crystal, symmetry, system, method, result
CsLuTi2O6, Amm2, -, DFT (r2SCAN), longest distance from Cs to its first shell of neighbours 3.098 Å
Cs4HFBr2, Cmmm, -2.4% biaxial strain in the (010) plane, DFT-PBE, longest distance from Cs to its first shell of neighbours 3.048 Å; strain normal to the (010) plane 2.073 %
CsCdClI2, Pmmm, -1% biaxial strain parallel to (010), DFT-PBE, longest distance from Cs to its first shell of neighbours 4.442 Å; strain normal to the (010) plane 0.594 %
cesium tetrachloromercurate, P2_1, -0.8% biaxial strain parallel to (010), DFT-PBEsol, longest distance from Cs to its first shell of neighbours 4.344 Å; strain normal to the (010) plane 0.576 %
Cs2Au2Br5Cl, Fmm2, +1.5% biaxial strain in the (001) plane, DFT-PBE, longest distance from Cs to its first shell of neighbours 4.125 Å; strain normal to the (001) plane -0.814 %
Cs2Ge2Cl3Br3, Cm, -1.2% biaxial strain in the (001) plane, DFT (LDA), longest distance from Cs to its first shell of neighbours 3.830 Å; strain normal to the (001) plane 0.303 %
Cs2SnBr2I4, Imm2, -, DFT-PBE, longest distance from Cs to its first shell of neighbours 4.234 Å
CsSb2Se4, P-1, -, DFT-PBEsol, longest distance from Cs to its first shell of neighbours 4.169 Å
Cs2Ni3P2I2, Fmm2, -1% biaxial strain parallel to (100), DFT-PBEsol, longest distance from Cs to its first shell of neighbours 3.828 Å; strain normal to the (100) plane 0.715 %
CsO, Immm, -, DFT-PBEsol, longest distance from Cs to its first shell of neighbours 3.083 Å
CsLaZr2O6, Amm2, -2% strain applied along the [010] axis, DFT-PBE, longest distance from Cs to its first shell of neighbours 3.711 Å; mean transverse strain 0.497 %